α-quartz SiO2 (space group #154), O_{i}-Hf_{Si} complex, charge -1, spin 1/2, about C1 symmetry, nucleus: Si with 5 O at 1.65 to 1.79 Å, 1.79 Å from the atom with the most spin by PBEsol on HSE06 geometries (remark: the isotropic part lacks core polarization) => ²⁹Si a_iso 31.4 MHz, A_dip(²⁹Si) (A∥ = A_iso + 2A_dip) -1.00 MHz
amorphous InGaZnO4 (cooled at 270 K/ps), O atom (bonded to 2 In, 1 Ga and 1 Zn; 2.74 Å from the defect) at an O vacancy (charge 0; the missing O was bonded to 2 In and 1 Ga; nearest metals In at 1.0 Å, In at 2.2 Å, Ga at 2.9 Å, Ga at 3.4 Å and Zn at 3.7 Å) by LAK on r²SCAN geometries (remark: such values missed their lab check; a learned potential made the glass; the structure isn't a minimum in HSE06) => ¹⁷O NMR quadrupolar coupling parameter C_Q 2.82 MHz